Ni₃Cu in Pmmn; r²SCAN; nearest neighbours (Ni–Cu): 2.46 Å; nearest neighbours (Ni–Ni): 2.46 Å
TlBaClF4 in C2/m; r²SCAN; nearest neighbours (Tl–F): 2.13 Å; nearest neighbours (Tl–Cl): 2.40 Å; nearest neighbours (Ba–F): 2.52 Å
CsRe₃O₆F₁₀ in P1̄; r²SCAN; nearest neighbours (Re–O): 1.67 Å; nearest neighbours (Re–F): 1.85 Å; nearest neighbours (Cs–F): 3.11 Å
AuSbSe in Cm; r2SCAN+rVV10; nearest neighbours (Au–Se): 2.62 Å; nearest neighbours (Sb–Se): 2.65 Å
GdBr₃·6H₂O in P2/c; r2SCAN+rVV10; nearest neighbours (O–H): 0.97 Å; nearest neighbours (H–Br): 2.26 Å; nearest neighbours (Gd–O): 2.36 Å
HfRh₅Zn₄ in P4/mmm; r²SCAN; nearest neighbours (Rh–Zn): 2.58 Å; nearest neighbours (Hf–Rh): 2.71 Å
Y₂Co(SO₄)₂(TeO₃)₂ in P1̄; r2SCAN+U; nearest neighbours (S–O): 1.47 Å; nearest neighbours (Te–O): 1.88 Å; nearest neighbours (Co–O): 2.06 Å; nearest neighbours (Y–O): 2.26 Å
C₂₈H₃₀MnN₆O₈S₂ in P1̄; r2SCAN+rVV10; nearest neighbours (H–O): 0.98 Å; nearest neighbours (H–C): 1.08 Å; nearest neighbours (N–C): 1.18 Å; nearest neighbours (C–O): 1.21 Å; nearest neighbours (C–C): 1.38 Å; nearest neighbours (C–S): 1.62 Å
Ca₂La₂Co in P4/mmm; r²SCAN; nearest neighbours (La–Co): 2.68 Å; nearest neighbours (Ca–Co): 2.98 Å; nearest neighbours (Ca–Ca): 3.79 Å
La₄ZnC in C2/c; r²SCAN; nearest neighbours (La–C): 2.50 Å; nearest neighbours (La–Zn): 3.05 Å
AgAs₁₅ in P1̄; r2SCAN+rVV10; nearest neighbours (As–As): 2.41 Å; nearest neighbours (Ag–As): 2.57 Å
C₂₁H₁₄N₂O₃ in P1̄; r2SCAN+rVV10; nearest neighbours (C–H): 1.08 Å; nearest neighbours (C–O): 1.22 Å; nearest neighbours (C–N): 1.29 Å; nearest neighbours (C–C): 1.38 Å
Ra₂AmOsO₆ in Fm3̄m; r²SCAN; nearest neighbours (Os–O): 1.98 Å; nearest neighbours (Am–O): 2.29 Å; nearest neighbours (Ra–O): 3.03 Å
HfPd₅Au₆ in Immm; r²SCAN; nearest neighbours (Hf–Pd): 2.79 Å; nearest neighbours (Pd–Au): 2.80 Å
BaSr₂Au₄ in I4̄2d; r²SCAN; nearest neighbours (Sr–Au): 3.14 Å; nearest neighbours (Ba–Au): 3.38 Å
LaAuAl in Pnma; r²SCAN; nearest neighbours (Au–Al): 2.70 Å; nearest neighbours (La–Au): 3.14 Å